DFT results

m-ZrO2, Ta–H defect pair (Ta_Zr–H_i), charge -1, spin 1/2, about C1 symmetry, nucleus: Ta with 1 H at 1.81 Å and 7 O at 2.07 to 2.32 Å, part of the defect and with the most spin; DD-PBE0 on HSE06 geometries; net spin on the atom (in its Voronoi cell): 0.664 electrons
Ge, Ga–S defect pair (GaGe–SGe), at the measured lattice, charge 0, spin 1/2, about C3v symmetry, nucleus: Ge with 4 Ge at 2.45 Å, 6.11 Å from the atom with the most spin, mean of 6 alike; DD-PBE0 on HSE06 geometries (remark: the cell is far too small for this state; sensitive to the k-mesh); net spin on the atom (in its Voronoi cell): 0.012 electrons
ferroelectric orthorhombic HfO2, Si–vacancy defect pair (SiHf–VO), charge -3, spin 1/2, on the O site with 3 Hf at a mean 2.10 Å, about C1 symmetry, nucleus: Hf with 6 O at 2.03 to 2.23 Å, 3.14 Å from the atom with the most spin; HSE06 hybrid DFT (remark: the electron may be partly the host's own); net spin on the atom (in its Voronoi cell): 0.236 electrons; net s spin on the atom (in its PAW sphere): 0.006 electrons; net p spin on the atom (in its PAW sphere): 0.006 electrons; net d spin on the atom (in its PAW sphere): 0.145 electrons
4H-SiC, Si-on-C antisite adjacent to a vanadium-for-Si substitution, 4H polytype, charge -1, spin 1, on the quasi-cubic site of C and the quasi-cubic site of Si, about C3v symmetry, nucleus: Si with 4 C at 1.83 to 1.94 Å and 1 V at 2.64 Å, 2.64 Å from the atom with the most spin, mean of 3 alike; r2SCAN on HSE06 geometries; net spin on the atom (in its Voronoi cell): 0.029 electrons
zinc-blende GaAs (F-43m), Ga on As's site next to a vacancy of As, charge +2, spin 1/2, about Cs symmetry, nucleus: Ga with 4 As at 2.45 to 2.47 Å, 6.15 Å from the atom with the most spin, mean of 2 alike; PBEsol on HSE06 geometries (remark: probably depends on the cell's size); net spin on the atom (in its Voronoi cell): 0.018 electrons
A-La2O3, Fe-for-La substitution (FeLa), charge +1, spin 3, about Cs symmetry, nucleus: Fe with 4 O at 1.90 to 1.92 Å, part of the defect and with the most spin; PBEsol on HSE06 geometries (remark: not a gapped ground state in this method); net spin on the atom (in its Voronoi cell): 3.908 electrons
wurtzite AlN (P63mc), Zr on Al's site, charge -1, spin 1, about C3v symmetry, nucleus: Zr with 5 N at 2.14 to 2.66 Å, part of the defect and with the most spin; PBEsol on HSE06 geometries; net spin on the atom (in its Voronoi cell): 0.956 electrons
α-quartz GeO2 (P3121), F on O's site next to F on O's site, charge +1, spin 1/2, about C1 symmetry, nucleus: Ge with 4 O at 1.73 to 1.74 Å, 3.39 Å from the atom with the most spin; HSE06 hybrid DFT (remark: this charge is never the stable one); net spin on the atom (in its Voronoi cell): 0.017 electrons; net s spin on the atom (in its PAW sphere): 0.009 electrons; net p spin on the atom (in its PAW sphere): 0.013 electrons; net d spin on the atom (in its PAW sphere): 0.002 electrons
α-quartz SiO2 (P3221, #154), Hg-for-Si substitution (HgSi), charge +1, spin 3/2, about C1 symmetry, nucleus: Si with 4 O at 1.59 to 1.67 Å, 1.67 Å from the atom with the most spin; PBEsol on HSE06 geometries (remark: a lower, rearranged state exists; the ground state is unsure); net spin on the atom (in its Voronoi cell): -0.006 electrons
bixbyite In2O3, Mo–F defect pair (Mo_In–F_i), charge +1, spin 1/2, on the In site with 6 O at a mean 2.19 Å, about C1 symmetry, nucleus: Mo with 6 O at 1.85 to 2.18 Å and 1 F at 2.07 Å, part of the defect and with the most spin; PBEsol on HSE06 geometries; net spin on the atom (in its Voronoi cell): 0.723 electrons
diamond cubic Si (Fd-3m), Au on Si's site next to Ga on Si's site, charge +1, spin 1/2, about Cs symmetry, nucleus: Si with 3 Si at 2.33 to 2.37 Å and 1 Au at 2.44 Å, 4.09 Å from the atom with the most spin, mean of 2 alike; PBEsol on HSE06 geometries; net spin on the atom (in its Voronoi cell): 0.058 electrons
beta-Si3N4, Rh-for-Si substitution (RhSi), charge -2, spin 3/2, about Cs symmetry, nucleus: Si with 4 N at 1.64 to 1.76 Å, 3.08 Å from the atom with the most spin, mean of 2 alike; HSE06 hybrid DFT; net spin on the atom (in its Voronoi cell): 0.014 electrons; net s spin on the atom (in its PAW sphere): 0.001 electrons; net p spin on the atom (in its PAW sphere): 0.004 electrons; net d spin on the atom (in its PAW sphere): 0.005 electrons
ordered Hf0.5Zr0.5O2 (Pc, #7), Y–H defect pair (Y_Hf–H_i), polar orthorhombic phase, Hf and Zr in alternate (001) planes, charge +1, spin 1/2, about C1 symmetry, nucleus: Y with 8 O at 2.14 to 3.06 Å and 1 H at 2.74 Å, part of the defect, 2.38 Å from the atom with the most spin; r2SCAN on HSE06 geometries; net spin on the atom (in its Voronoi cell): -0.001 electrons
zinc-blende Si0.5Ge0.5, Mn at an interstitial site (Mn_i), an ordered alloy, charge +2, spin 5/2, about Td symmetry, nucleus: Mn with 4 Si at 2.51 to 2.52 Å and 6 Ge at 2.83 Å, part of the defect and with the most spin; PBEsol on HSE06 geometries; net spin on the atom (in its Voronoi cell): 3.436 electrons
tetragonal TiSrO3, Os-for-Ti substitution (OsTi), charge 0, spin 1, about C1 symmetry, nucleus: Os with 6 O at 1.93 to 2.00 Å, part of the defect and with the most spin; HSE06 hybrid DFT (remark: some of the distortion may be the host's own); net spin on the atom (in its Voronoi cell): 1.373 electrons; net s spin on the atom (in its PAW sphere): 0.067 electrons; net p spin on the atom (in its PAW sphere): 0.010 electrons; net d spin on the atom (in its PAW sphere): 1.391 electrons; net f spin on the atom (in its PAW sphere): -0.012 electrons
cubic Y2O3, Al–Hf defect pair (AlY–HfY), charge 0, spin 1/2, on the Y site with 6 O at a mean 2.28 Å and the Y site with 6 O at a mean 2.28 Å, about C1 symmetry, nucleus: Y with 6 O at 2.24 to 2.38 Å, 3.79 Å from the atom with the most spin; HSE06 hybrid DFT; net spin on the atom (in its Voronoi cell): 0.111 electrons; net s spin on the atom (in its PAW sphere): 0.004 electrons; net p spin on the atom (in its PAW sphere): 0.016 electrons; net d spin on the atom (in its PAW sphere): 0.049 electrons; net f spin on the atom (in its PAW sphere): 0.004 electrons